DFT results

* Pb4Sn4S2Te3Se3 (space group P2/m): PET-MAD-S 1.6 (machine-learned potential) (remark: doubtful: the cell and its end members may not have kept one structure) energy of mixing from Pb2Sn2SSe3 and Pb2Sn2STe3 in the R-3m structure 21.14 meV/atom